Calculated properties

formula & case & theory & remark & distance between the attacked Hf and the leaving N [Å] & distance from the molecule-derived N to the attacked Hf site [Å] & d(N_molecule–H_transferred) [Å] & distance d(N–H) between the leaving and transferred atoms [Å] \\
\hline
Hf$_2$Si$_2$O$_5$N$_2$ glass & reaction Hf-N + NH3 → Hf-NH2 + H-N of one molecule with one Hf-N bond, at one 2.01 Å bond picked for a low transition state and for a low product, with the attacked Hf bonded to 4 O and 2 N, and the leaving N to 2 Si and 1 Hf at angles of 121° and 138° to the bond, with the molecule beside it, before it reacts & r2SCAN+rVV10 & a learned potential made the glass; other bonds change too & 2.02 & 3.29 & 1.03 & 2.78 \\